Simulation summary

Crystal  Case  Method  Remark  Energy of the crystal that it was cut from relative to the bulk monoclinic (P21/c) phase [meV per cation]
freestanding (001)-oriented Hf0.5Zr0.5O2 thin film 4 cation layers thick, cut from the ferroelectric orthorhombic Pca2_1 phase  polar direction c, Hf/Zr/Hf/Zr plane sequence, 1×2 slab cell, O²⁻ addition (positive face) and removal (negative face), 1 of each per 53 Å² cell  r²SCAN+rVV10  not checked against measurements  39.3
nonpolar o-phase (Pbcn) HfO2 (111) film with 5 layers of metal ions and vacuum on both sides  Miller indices referred to a 4.9 × 5.7 × 5.2 Å cell, NH substituted for O, 2 per 48 Å² surface cell on each side  r²SCAN on r²SCAN+rVV10 geometries  not checked against measurements  92.7